Computed values

Task: estimate the DFT-r2SCAN result for tetragonal Hf₄Ru₅Y [P4/mmm, #123].
Answer: DOS at the Fermi level (SOC included) 0.22 per eV per atom and atomization energy per atom with SOC 6.65 eV atom⁻¹

Task: estimate the r2SCAN+U result for Rb4KPu3O12 [I4/m].
Answer: calculated min. direct gap 1.31 eV and calculated E_g (with SOC) 1.01 eV

Task: estimate the r2SCAN+rVV10 result for orthorhombic AgCdCl₅K₂ [Cmc2₁, #36].
Answer: EFG tensor eigenvalue V_zz for Ag 10.6 ×10²¹ V/m², Ag-site field-gradient asymmetry parameter 0.71, EFG tensor eigenvalue V_zz for Cd 4.06 ×10²¹ V/m² and Cd-site field-gradient asymmetry parameter 0.94

Q: What does DFT-r2SCAN give for cubic Ba₂O₆PdTi [Fm3̄m, #225]?
A: The electron DOS effective mass is 3.7 m₀, the N_C (300 K) is 1.8e+20 cm^-3, the spacing of the two lowest CBs is 0.00 eV, the hole effective mass m_p* is 3.7 m₀, the density of states effective mass of holes is 14 m₀ and the valence-band effective DOS at room temperature is 1.3e+21 cm^-3.

Task: estimate the r2SCAN+U result for orthorhombic CrO₅TiY [Pbam, #55].
Answer: O 2p orbital occupancy per atom 4.9 and barycentre of the filled part of the O 2p band referenced to the valence band edge E_v -3.38 eV

Q: What does DFT-r2SCAN give for cubic Ba₂O₆PrRu [Fm3̄m, #225]?
A: The cell volume per atom is 15.7 Å3/atom.

Task: estimate the DFT-r2SCAN result for Co3Pt [C2/m].
Answer: average QTAIM charge of Co 0.25 e and average QTAIM charge of Pt -0.76 e

Q: What does r2SCAN+rVV10 give for triclinic AlBi₂BrCl₄Se₂ [P1̄, #2]?
A: The elastic constant C44 is 11.1 GPa, the elastic constant C55 is 8.8 GPa, the elastic constant C66 is 17.4 GPa, the elastic constant C14 is -1.7 GPa, the elastic constant C15 is -0.4 GPa and the elastic constant C16 is 7.6 GPa.